First-principles data

AlIn$_{3}$P$_{2}$As$_{2}$ [R3m, rhombohedral], [1$\bar{1}$00] axis strained uniaxially by -1.5%
functional: PET-MAD-S 1.6 (machine-learned potential)
atomic volume: 25.5 A^3/atom